DFT results

neutral complex [MoO2(C2HO4)2(C2H2O4)] in water, distorted octahedral, singlet, ligand bound by 4 carboxyl O, protonated at carboxyl O ×4; ligand, in any protonation state: oxalate by ωB97M-V/SMD//B3LYP-D4 with no outer waters → smallest Wiberg index between molybdenum and a coordinated carboxyl oxygen 0.19, largest Wiberg bond index between Mo and a carboxyl O of the ligand 0.55, Wiberg bond order, Mo–oxo (minimum) 1.84, highest Mo–oxo Wiberg bond order 1.87